DFT results

rev-vdW-DF2//r²SCAN+rVV10 run on clean Mo(110), reaction [C4H9O3P]H* + Mo(NtBu)2(NMe2)2 → [C4H9O3P]Mo(NtBu)2(NMe2)* + HNMe2 (Mo(NtBu)2(NMe2)2 = bis(tert-butylimido)bis(dimethylamido)molybdenum) at a full inhibitor layer of butylphosphonic acid (bound by BuPO3H2 → PC4H10O3* + ½ H2; 5.9 per nm²), supercell area of 1.54 nm² (remark: not checked against measurements; from a constrained structure, not a true saddle) finished: ETS relative to the separated reactants = 6.10 eV, activation energy Ea referenced to the adsorbed state = 6.61 eV
optB88-vdW//r²SCAN+rVV10 run on amorphous Si3N4 film surface with NH2 and NH site densities of 4.3 and 4.3 nm⁻², respectively, reaction RuO4 → RuO4* (in which the surface's Si-N bond parts) at a full inhibitor layer of HCOOH (bound by HCOOH + NH2* → CHO2* + NH3; 4.3 per nm²), less one molecule per cell,, supercell area of 1.16 nm² (remark: not checked against measurements; a higher saddle may lie on the way; from a constrained structure, not a true saddle; its edge-sharing tetrahedra may be unusually reactive; one patch of a glass that a learned potential made; the slab has a lower form) finished: ETS relative to the separated reactants = 1.92 eV, activation energy Ea referenced to the adsorbed state = 2.62 eV, shift of the transition-state energy by the inhibitor, inhibited less uninhibited surface, each at its best site = 1.73 eV
r²SCAN+rVV10 run on a-TiO2 (4.1 OH/nm²), reaction [C5H7O2]* + MoO2Cl2 → Cl* + [C5H7O2]MoO2Cl* at a full inhibitor layer of acetylacetone (enol) (bound by Hacac + OH* → C5H7O2* + H2O; 2.0 per nm²), less one molecule per cell,, supercell area of 1.46 nm² (remark: not checked against measurements; one patch of a glass that a learned potential made) finished: ETS relative to the separated reactants = 0.07 eV, activation energy Ea referenced to the adsorbed state = 1.19 eV, ΔEr for forming the adsorbed products from the non-interacting reactants = -0.86 eV
ωB97M-V//r²SCAN+rVV10 run on amorphous HfO2 with 6.7 OH per nm², reaction [C6H6N]* + HfCl4 → Cl* + [C6H6N]HfCl3 at a full inhibitor layer of aniline (bound by aniline + OH* → C6H6N* + H2O; 4.2 per nm²), 1.19 nm² cell (remark: not checked against measurements; from a constrained structure, not a true saddle; one patch of a glass that a learned potential made) finished: ETS relative to the separated reactants = 0.38 eV, activation energy Ea referenced to the adsorbed state = 1.07 eV
rev-vdW-DF2//r²SCAN+rVV10 run on amorphous SiO2 with 4.1 OH per nm², reaction [C11H19O2]* + MoCl5 → Cl* + [C11H19O2]MoCl4 at a full inhibitor layer of 2,2,6,6-tetramethyl-3,5-heptanedione (enol) (bound by Hthd + OH* → C11H19O2* + H2O; 1.4 per nm²), 1.45 nm² cell (remark: not checked against measurements; from a constrained structure, not a true saddle; one patch of a glass that a learned potential made; the reference layer relaxed to a lower form; the slab has a lower form) finished: ETS relative to the separated reactants = 3.30 eV, activation energy Ea referenced to the adsorbed state = 3.88 eV
rev-vdW-DF2 on r²SCAN+rVV10 geometries run on FSG dielectric (SiOF) with [F] = 7 at.% (Si36F8O68), reaction Si-O + H2 → Si-H + H-O of one molecule with one Si-O bond, single bond of length 1.62 Å chosen for a low saddle-point energy, nearest neighbours 1 F and 3 O for the attacked Si and 2 Si for the leaving O, angle at the latter 135° (remark: barely checked against measurements; the glass is a bond-switching model; probably about 0.2 eV too low, to judge by coupled cluster on molecules) finished: transition-state energy relative to the gas-phase molecule and pristine glass = 2.25 eV, Ea (from the molecule's lowest state next to the bond) = 2.37 eV
optB88-vdW//r²SCAN+rVV10 run on clean Ru(0001), reaction Ru(EtCp)2 → C14H17Ru* + H* (by C-H scission; Ru(EtCp)2 = bis(ethylcyclopentadienyl)ruthenium) at a full inhibitor layer of benzenethiol (bound by PhSH → C6H5* + S* + ½ H2; 1.9 per nm²), less one molecule per cell,, supercell area of 1.57 nm² (remark: not checked against measurements; an unconfirmed saddle; the inhibitors move aside, over an unknown barrier) finished: ETS relative to the separated reactants = -0.36 eV, activation energy Ea referenced to the adsorbed state = 1.15 eV, shift of the transition-state energy by the inhibitor, inhibited less uninhibited surface, each at its best site = 1.31 eV
optB88-vdW//r²SCAN+rVV10 run on bare W(110), reaction Mo(CO)6 → Mo(CO)6* (between the inhibitors) at a full inhibitor layer of isopropanol (bound by iPrOH → C3H7O* + ½ H2; 4.0 per nm²), 1.48 nm² cell (remark: not checked against measurements; the inhibitors move aside, over an unknown barrier; the top may be a constrained point on the way into the layer) finished: ETS relative to the separated reactants = 0.93 eV, activation energy Ea referenced to the adsorbed state = 1.52 eV
optB88-vdW//r²SCAN+rVV10 run on clean TiN(100), reaction Mo(PhEt)2 → Mo(PhEt)* + PhEt* (Mo(PhEt)2 = bis(ethylbenzene)molybdenum) at a full inhibitor layer of bis(dimethylamino)dimethylsilane (bound by SiMe2(NMe2)2 → SiC4H12N* + C2H6N*; 1.1 per nm²), less one molecule per cell,, supercell area of 1.78 nm² (remark: not checked against measurements; a structure isn't fully relaxed; from a constrained structure, not a true saddle) finished: ETS relative to the separated reactants = -1.33 eV, shift of the transition-state energy by the inhibitor, inhibited less uninhibited surface, each at its best site = -1.17 eV
ωB97M-V//r²SCAN+rVV10 run on a-Al2O3 (7.2 OH/nm²), reaction SiCl4 → SiCl3* + Cl*, supercell area of 1.11 nm² (remark: r2SCAN+rVV10 missed its lab check on barriers; a higher saddle may lie on the way; one patch of a glass that a learned potential made; other bonds change too; the slab has a lower form) finished: ETS relative to the separated reactants = -0.86 eV
ωB97M-V//r²SCAN+rVV10 with a CCSD(T) cluster correction run on dimerized Si(100)-(2×1) surface saturated with one Cl atom per dimer atom, reaction Cl* + SiH4 → H* + SiH3Cl, supercell area of 1.18 nm² (remark: r2SCAN+rVV10 missed its lab check on barriers) finished: ETS relative to the separated reactants = 1.58 eV
optB88-vdW//r²SCAN+rVV10 run on native oxide of molybdenum, modeled as amorphous MoO3 with 4.1 OH per nm², reaction O-H* + Mo(NtBu)2(NMe2)2 → O-Mo(NtBu)(NHtBu)(NMe2)2* (Mo(NtBu)2(NMe2)2 = bis(tert-butylimido)bis(dimethylamido)molybdenum), supercell area of 1.46 nm² (remark: r2SCAN+rVV10 missed its lab check on barriers; a lower path may exist; one patch of a glass that a learned potential made) finished: ETS relative to the separated reactants = -1.36 eV
optB88-vdW//r²SCAN+rVV10 run on clean Cu(111), reaction Hf(NMe2)4 → Hf(NMe2)3* + NMe2* (Hf(NMe2)4 = tetrakis(dimethylamido)hafnium) at a full inhibitor layer of benzotriazole (bound by benzotriazole → C6H4N3* + ½ H2; 4.7 per nm²), less one molecule per cell,, supercell area of 1.48 nm² (remark: not checked against measurements; from a constrained structure, not a true saddle; the inhibitors move aside, over an unknown barrier) finished: ETS relative to the separated reactants = 2.02 eV, activation energy Ea referenced to the adsorbed state = 2.90 eV
rev-vdW-DF2 on r²SCAN+rVV10 geometries run on amorphous HfSiO4, reaction Si-O + H2O → Si-OH + H-O of one molecule with one Si-O bond, at one 1.61 Å bond picked as typical, with the attacked Si bonded to 4 O, and the leaving O to 1 Si and 2 Hf at angles of 96° and 159° to the bond (remark: barely checked against measurements; a learned potential made the glass; other bonds change too; probably about 0.2 eV too low, to judge by coupled cluster on molecules; the search is unsure in glasses with a metal; the attacked bond doesn't fully break) finished: transition-state energy relative to the gas-phase molecule and pristine glass = 1.18 eV
r²SCAN+rVV10 run on amorphous SiC:H with a hydrogen content of 42 at.% (simulation cell Si40C44H60), reaction Si-Si + HF → Si-F + H-Si of one molecule with one Si-Si bond, at one 2.49 Å bond picked for a low product, with the attacked Si bonded to 1 H, 2 C and 1 Si, and the leaving Si to 3 C and 1 Si at angles of 98°, 107° and 135° to the bond (remark: barely checked against measurements; the glass is a bond-switching model; probably about 0.2 eV too low, to judge by coupled cluster on molecules) finished: transition-state energy relative to the gas-phase molecule and pristine glass = 1.59 eV, Ea (from the molecule's lowest state next to the bond) = 1.96 eV
rev-vdW-DF2 on r²SCAN+rVV10 geometries run on amorphous SiO_x (x = 1.75) in a supercell of composition Si40O70, reaction Si-Si + H2O → Si-OH + H-Si of one molecule with one Si-Si bond, at one 2.29 Å bond picked for a low transition state and as typical, with the attacked Si bonded to 3 O and 1 Si, and the leaving Si to 3 O and 1 Si at angles of 100°, 109° and 120° to the bond (remark: barely checked against measurements; the glass is a bond-switching model; other bonds change too; probably about 0.2 eV too low, to judge by coupled cluster on molecules) finished: transition-state energy relative to the gas-phase molecule and pristine glass = 1.78 eV, Ea (from the molecule's lowest state next to the bond) = 1.42 eV
rev-vdW-DF2//r²SCAN+rVV10 run on hydroxylated rutile SnO2(110), with 4.7 terminal OH and 4.7 bridging OH per nm², reaction O-H* + SiMe3(NMe2) → O-SiMe3* + HNMe2 (SiMe3(NMe2) = (dimethylamino)trimethylsilane), supercell area of 1.29 nm² (remark: r2SCAN+rVV10 missed its lab check on barriers; a lower path may exist; sensitive to the slab's thickness) finished: ETS relative to the separated reactants = 0.06 eV, largest barrier from any local minimum along the path = 0.82 eV
optB88-vdW//r²SCAN+rVV10 run on hydroxylated (-111) surface of monoclinic ZrO2, with 4.5 bridging OH groups per nm², reaction [C4H11O3P]* + Ru(tmm)(CO)3 → [C4H11O3P]Ru(tmm)(CO)2* + CO (Ru(tmm)(CO)3 = tricarbonyl(trimethylenemethane)ruthenium) at a full inhibitor layer of butylphosphonic acid (bound by BuPO3H2 + OH* → PC4H10O3* + H2O; 4.5 per nm²), supercell area of 1.33 nm² (remark: not checked against measurements; an unconfirmed saddle; the reference layer relaxed to a lower form) finished: ETS relative to the separated reactants = 1.29 eV, activation energy Ea referenced to the adsorbed state = 2.08 eV
HSE06-D3(BJ)//r²SCAN+rVV10 run on amorphous Ta2O5 with 4.7 OH per nm², reaction [C5H7O2]* + Ru(EtCp)2 → EtCp* + [C5H7O2]Ru(EtCp)* (Ru(EtCp)2 = bis(ethylcyclopentadienyl)ruthenium) at a full inhibitor layer of acetylacetone (enol) (bound by Hacac + OH* → C5H7O2* + H2O; 3.1 per nm²), less one molecule per cell,, 1.27 nm² cell (remark: not checked against measurements; a lower path may exist; from a constrained structure, not a true saddle; one patch of a glass that a learned potential made; the constraint may raise the top; the slab has a lower form) finished: ETS relative to the separated reactants = 3.41 eV, activation energy Ea referenced to the adsorbed state = 4.62 eV
r²SCAN on r²SCAN+rVV10 geometries run on Si28B6P4O75 model of BPSG with three B and two P for every 14 Si, reaction Si-O + NH3 → Si-NH2 + H-O of one molecule with one Si-O bond, scission of a representative 1.61 Å bond, with 4 O around the attacked silicon and 2 Si subtending 150° at the leaving oxygen (remark: barely checked against measurements; the glass is a bond-switching model; probably about 0.2 eV too low, to judge by coupled cluster on molecules) finished: transition-state energy relative to the gas-phase molecule and pristine glass = 2.08 eV
rev-vdW-DF2 on r²SCAN+rVV10 geometries run on Al2SiO5 (amorphous), reaction Al-O + HF → Al-F + H-O of one molecule with one Al-O bond, single site chosen for low TS energy, bond length: 1.72 Å, attacked Al coordination: 4 O, leaving O coordination: 1 Si + 1 Al, bond angle at that O: 121° (remark: barely checked against measurements; a learned potential made the glass; probably about 0.2 eV too low, to judge by coupled cluster on molecules; the search is unsure in glasses with a metal; the attacked bond doesn't fully break) finished: transition-state energy relative to the gas-phase molecule and pristine glass = -0.42 eV
rev-vdW-DF2//r²SCAN+rVV10 run on clean Pt(111), reaction [C5H6O2]H* + HfCl4 → [C5H6O2]HfCl3* + HCl at a full inhibitor layer of acetylacetone (enol) (bound by Hacac → C5H7O2* + ½ H2; 2.4 per nm²), supercell area of 1.67 nm² (remark: not checked against measurements) finished: ETS relative to the separated reactants = -0.15 eV, activation energy Ea referenced to the adsorbed state = 0.67 eV, overall reaction energy, separated reactants to separated products = -0.11 eV